{"formula": "Rh", "sg": "Fm-3m", "case": "Cl atom adsorption on the (111) surface, hcp-hollow adsorption of Cl midway between close-packed steps (type B, triangular microfacet), 3-fold coordinated by terrace Rh, Cl–Cl spacing 8.0 Å in the step direction, unreconstructed vicinal (332) with 12.3 Å terraces", "xc": "RPBE on rescaled PBEsol geometries", "remark": "not checked against measurements", "ΔE vs. lowest-energy terrace site [eV]": 0.10}
{"formula": "Cu", "sg": "Fm-3m", "case": "I atom adsorption on the (111) surface, I adsorbed in a threefold fcc hollow at the close-packed B step (triangular microfacet), coordinated to 2 edge and 1 terrace Cu, one adsorbate every 7.6 Å along the step, unreconstructed stepped (332) with 11.7 Å wide terraces", "xc": "PBEsol", "remark": "not checked against measurements", "ΔE vs. lowest-energy terrace site [eV]": -0.22}
{"formula": "Co", "sg": "Fm-3m", "case": "adsorbed atomic H on the (111) surface, unreconstructed, with the B step (close-packed, with a triangular microfacet), on the vicinal (332) surface with terraces 11.3 Å wide, one H per 7.3 Å of step, with H at the step, in an hcp hollow, bonded to 2 Co of the terrace and 1 Co of the step's edge", "xc": "r2SCAN+rVV10 on rescaled PBEsol geometries", "remark": "not checked against measurements", "ΔE vs. lowest-energy terrace site [eV]": 0.07}